Compound, Symmetry, Case, Functional, Remark, Result
F/AlN(0001) at θ = 0.75 F per surface Al, -, "surface Al atom (bonded to 3 N and F; 1.8 Å below the adsorbate-free surface's top heavy atom; one of 2 alike) beside intact adsorbed PH3, θ = 1.00 nm⁻²", PBEsol ΔSCF on r²SCAN+rVV10 geometries, "its lab check passed, but had no case like this; the slab has an unscreened polarization field; the slab's own field lowers the top's lines by roughly 0.55 eV against the substrate's; its calibration, in a metal, may not carry over; a bond of the surface opens", "core-level Al 2p3/2 binding energy (from the vacuum level of the adsorbate-free surface, calibrated to one measured line) 80.74 eV"
"Si(100)-(2×1):OH,H (1 OH + 1 H per dimer, all OH on one side of the row)", -, "reaction O-H* + O-Sn(NMe2)3* → (O)2Sn(NMe2)2* + HNMe2 (later ligand exchange; following O-H* + Sn(NMe2)4 → O-Sn(NMe2)3* + HNMe2; the grafted Sn is bonded to one O of the surface), 1.18 nm² supercell", r²SCAN+rVV10, so low a frequency is only rough, lower bound on the transition state's imaginary frequency 45 cm-1
Ge vacancy defect near the (001) Ge/GeO₂ interface, -, "3.5 Å into the Ge from interface 1, Ge coordination 4", TASK, one site in one model; one charge is only metastable; the same calculation in HSE06 missed its lab check, transition level above valence band of Ge (-3/-4) 1.01 eV
monoclinic ZrO2, P21/c, "Cl on O's site next to interstitial F, charge +1, spin 1/2, on the O site with 3 Zr at a mean 2.09 Å, about C1 symmetry, nucleus: Zr with 7 O at 2.06 to 2.26 Å, 2.26 Å from the atom with the most spin", r²SCAN on HSE06 geometries, this charge is never the stable one; the isotropic part lacks core polarization; in a test radical the isotropic part was over 25% off the all-electron value, axial ⁹¹Zr hyperfine coupling b (A∥ = a + 2b) 0.41 MHz
amorphous In2O3, -, "O atom (bonded to 4 In; 3.41 Å from the defect) at interstitial H (charge -1; as a hydroxyl; nearest metals In at 2.6 Å, In at 2.7 Å, In at 2.7 Å, In at 2.9 Å and In at 3.5 Å)", DFT (r2SCAN), "such values missed their lab check; a learned potential made the glass; it may ionize in a larger cell; metals trap two of the electrons, and in HSE06 such forms are almost never as stable as charge +1; includes a lasting rearrangement of the glass", quadrupole coupling C_Q of ¹⁷O -1.43 MHz; field-gradient asymmetry η 0.65
non-crystalline In–Ga–Zn oxide with [In]:[Ga]:[Zn] = 2:3:1, -, "Ga atom (bonded to 5 O; 3.89 Å from the defect) at interstitial H (charge +1; as a hydroxyl; nearest metals Ga at 2.4 Å, Ga at 2.6 Å, In at 2.7 Å, Ga at 2.8 Å and Ga at 3.0 Å)", DFT (r2SCAN), "not checked against measurements; a learned potential made the glass; without the cell's charged background, about 0.2 eV higher per unit of positive charge; with the core hole its sign may differ", initial-state Ga 1s binding-energy shift (relative to its element's mean in the defect-free film) -0.29 eV; initial-state Ga 1s binding-energy shift (relative to the same atom without the defect) -0.04 eV
ordered Hf₀.₅Zr₀.₅O₂, Pc, "Y-H pair (Y_Zr–Hᵢ), polar orthorhombic phase, Hf and Zr in alternate (001) planes, charge -1, spin 1/2, about C1 symmetry, nucleus: Zr with 7 O at 2.05 to 2.25 Å, 3.53 Å from the atom with the most spin", r²SCAN on HSE06 geometries, "hardly checked against measurements for such a metal; this charge is never the stable one; the orbital term is left out, and may be large; the isotropic part lacks core polarization; in a test radical the isotropic part was over 25% off the all-electron value", axial ⁹¹Zr hyperfine coupling b (A∥ = a + 2b) 1.07 MHz
"cation–anion codoped Pca2₁ Hf₀.₅Zr₀.₅O₂ (Al on 3.12% of cation sites, H on 1.56% of anion sites)", -, "stress-free, single Zr₁₆Hf₁₅AlO₆₃H special quasirandom structure, lowest-barrier path found without constraints for polarization reversal in 32 formula units", HSE06 on r²SCAN+rVV10 geometries, not checked against measurements, switching barrier 45.1 meV per formula unit
amorphous gallium-zinc oxide (5:1 Ga:Zn), -, "Ga atom (with a share of the trapped electrons; neighbours O at 1.84, 1.89 and 1.92 Å; nearest metal Ga at 2.45 Å; 1.56 Å from the defect) at an O vacancy (charge 0; the missing O was bonded to 2 Ga and 1 Zn; nearest metals Ga at 1.6 Å, Ga at 1.6 Å, Zn at 2.3 Å, Ga at 2.9 Å and Ga at 3.2 Å)", LAK ΔSCF on r²SCAN geometries, not checked against measurements; a learned potential made the glass, core-level Ga 2p binding-energy shift (relative to its element's mean in the defect-free film) -0.30 eV
C, Fd3̄m, "B interstitial (Bᵢ), spin magnetic moments of 0 and 1 μB in charge states -1 and -2, respectively, metastable in charge state -1", DD-r²SCAN, the same atoms are lower as another defect; such values missed their lab check, vertical emission energy if radiative (electron capture at charge -1) 0.29 eV; vertical photoionization energy (electron release from charge -2) 0.86 eV; vertical emission energy if radiative (hole capture at charge -2) 4.73 eV; vertical photoionization energy (hole release from charge -1) 5.30 eV
bulk AlN (P63mc) in which germanium occupies 2.78% of the aluminum positions (impurity density 1.3×10²¹ cm⁻³), -, "neutral dopants in a periodic supercell, undoped r2SCAN lattice parameters, without SOC", HSE06 on r²SCAN geometries, not checked against measurements, calculated band gap of the undoped host 5.582 eV; calculated gap between the doped cell's filled and empty bands (at the sampled k-points) 0.915 eV
polar orthorhombic (Pca21) ZrO₂ with Ba on 3.12% of the cation sites and W on 3.12% of the cation sites, -, "no applied stress, one quasirandom Zr₃₀BaWO₆₄ supercell, single-domain homogeneous reversal, Pbcm-mediated, O crossing from one side of the cation planes to the other", HSE06 on r²SCAN+rVV10 geometries, -, calculated band gap (at the transition state) 3.67 eV